[PBEsol+D3] C22H32S4 (space group P-1): electron band mass = 3.28 m_e
[LMBJ] CaMg5As4 (space group P-3m1), +1% biaxial strain in the (0001) plane: electron band mass = 0.43 m_e
[EV93] Hf2ZrSn2Se10 (space group P-3m1): electron band mass = 0.54 m_e
[BEEF-vdW] Al3B2As4Sb (space group Cm): electron band mass = 0.34 m_e
[r²SCAN] CaSn2Te3 (space group P-3m1): electron band mass = 0.19 m_e
[MS0] NiAs-type BaO, on the lattice of RaO: electron band mass = 0.61 m_e; vs measured: unstrained BaO (phase not stated): electron mass 0.59 m_e (600 K, Hall mobility)
[DFT-LDA] C14H12Ag2F6N4O4 (space group P-1) (remark: doubtful): electron band mass = 4.30 m_e
[DFT-LDA] Ta2S5 (space group C2/c): electron band mass = 0.23 m_e